In2Cu3SnSb3 (indium copper tin antimonide) (Cm, #8), under uniaxial strain of +3% in the [010] direction by TASK (remark: doubtful) → electronic density of states near the Fermi level (within about 0.2 eV) 0.399 states/eV per atom
Rh-Sn compound RhSn2 (I4/mcm, #140), -2% isotropic strain within the (110) plane by DFT-PBEsol → electronic density of states near the Fermi level (within about 0.2 eV) 0.377 states/eV per atom, energy relative to the unstrained structure 12.36 meV atom⁻¹, average of the two in-plane principal stresses (tension taken as positive) -5.115 GPa
LaPtAlGe (lanthanum platinum aluminum germanide) (Cmcm, #63), under uniaxial strain of +1% in the [010] direction by DFT-PBEsol → electronic density of states near the Fermi level (within about 0.2 eV) 0.626 states/eV per atom, energy relative to the unstrained structure 0.558 meV atom⁻¹, uniaxial stress (+ tensile, − compressive) 0.853 GPa
Co-Pd compound Co3Pd (Pmmn, #59) by MS-PBEl → electronic density of states near the Fermi level (within about 0.2 eV) 0.573 states/eV per atom, spin polarization near E_F -56.44 %, maximum local spin moment 1.952 μB
Hf-Au-Al compound Hf2AuAl (I4/mmm, #139) by HSE12 → electronic density of states near the Fermi level (within about 0.2 eV) 0.530 states/eV per atom, average band velocity magnitude at E_F 5.535 10⁵ m/s
Li8Si (I4/mmm) by DFT (r2SCAN) (remark: doubtful: the k-mesh, or the interpolation on it, may be too coarse) → electronic density of states near the Fermi level (within about 0.2 eV) 0.283 states/eV per atom
ZrTiVTe6 (zirconium titanium vanadium telluride) (Cm, #8) by rVV10 (remark: not the ground state) → electronic density of states near the Fermi level (within about 0.2 eV) 0.614 states/eV per atom, spin polarization near E_F 53.80 %, maximum local spin moment 1.565 μB
Ta-Pd-Ni-Al compound Ta2PdNi3Al2 (P3m1, #156), same cell size and shape as Zr2PdNi3Al2 by DFT (LDA) (remark: doubtful: the average over energy may be far from the value at the Fermi level itself, and can even change the other way) → electronic density of states near the Fermi level (within about 0.2 eV) 0.653 states/eV per atom
Zr4GaSi (I422) by DFT-PBEsol → electronic density of states near the Fermi level (within about 0.2 eV) 0.753 states/eV per atom, shear modulus (VRH average) 78.01 GPa, modulus of elasticity (Hill average) 193.5 GPa, C11 197.8 GPa, C12 84.31 GPa, C13 82.30 GPa
Sc5Cu4Al (P4/mmm) by DFT-PBEsol → electronic density of states near the Fermi level (within about 0.2 eV) 0.704 states/eV per atom, shear modulus (VRH average) 44.00 GPa, modulus of elasticity (Hill average) 114.2 GPa, C11 133.0 GPa, C12 70.15 GPa, C13 77.57 GPa
Ir-Ni compound IrNi5 (P-62m, #189), under 16 GPa pressure by DFT (r2SCAN) → electronic density of states near the Fermi level (within about 0.2 eV) 1.153 states/eV per atom, spin polarization near E_F -70.74 %, maximum local spin moment 0.831 μB
Ca2Ir3As4 (calcium iridium arsenide) (P4mm, #99), under uniaxial strain of +0.75% in the [001] direction by rev-vdW-DF2 (remark: doubtful) → electronic density of states near the Fermi level (within about 0.2 eV) 0.405 states/eV per atom
Ru2Al3 (I4/mmm), -1.5% uniaxial strain along [100] by rSCAN (remark: doubtful: the average over energy may be far from the value at the Fermi level itself, and can even change the other way) → electronic density of states near the Fermi level (within about 0.2 eV) 0.240 states/eV per atom
Ni-Pd-In compound NiPd4In (Cmmm, #65), under 1.5 GPa pressure by HISS (remark: doubtful: it relaxed to a cell whose proportions differ from the given one's by over 8%) → electronic density of states near the Fermi level (within about 0.2 eV) 0.242 states/eV per atom, spin polarization near E_F 0.50 %, maximum local spin moment 0.985 μB
Ba-Sc-Ga compound BaSc4Ga5 (P4/mmm, #123) by BEEF-vdW (remark: doubtful) → electronic density of states near the Fermi level (within about 0.2 eV) 0.588 states/eV per atom
Ba2SnGeO6 (P4/mmm, #123), same cell size and shape as Ba2SnPbO6 by DFT-PBEsol → electronic density of states near the Fermi level (within about 0.2 eV) 0.290 states/eV per atom
Ni3GeS4 (Pmm2, #25) by HISS → electronic density of states near the Fermi level (within about 0.2 eV) 0.312 states/eV per atom
Ta-W-Rh-Ni compound TaWRhNi5 (Amm2, #38) by r²SCAN+rVV10 → electronic density of states near the Fermi level (within about 0.2 eV) 0.621 states/eV per atom
Co-In compound Co7In (Fm-3m, #225) by TASK (remark: doubtful) → electronic density of states near the Fermi level (within about 0.2 eV) 1.065 states/eV per atom
Sr-Ag compound SrAg2 (P6/mmm, #191) by DFT (r2SCAN) → electronic density of states near the Fermi level (within about 0.2 eV) 0.367 states/eV per atom, average band velocity magnitude at E_F 7.503 10⁵ m/s, shear modulus (VRH average) 16.97 GPa, modulus of elasticity (Hill average) 44.92 GPa, C11 82.09 GPa, C12 51.92 GPa
Ag-Ga compound Ag7Ga2 (P-3m1, #164), under uniaxial strain of -1% in the [0001] direction by DFT (r2SCAN) → electronic density of states near the Fermi level (within about 0.2 eV) 0.269 states/eV per atom, energy relative to the unstrained structure 0.708 meV atom⁻¹, uniaxial stress (+ tensile, − compressive) -1.105 GPa
Mg6BiSbN (F-43m, #216), (001)-plane biaxial strain: +3%, cell clamped out of plane by DFT (LDA) → electronic density of states near the Fermi level (within about 0.2 eV) 0.358 states/eV per atom
Ta4Mo3 (C2/m) by SOGGA11 → electronic density of states near the Fermi level (within about 0.2 eV) 0.683 states/eV per atom
MoB3 (R-3m), on the lattice of CrB3 by MS2 → electronic density of states near the Fermi level (within about 0.2 eV) 0.202 states/eV per atom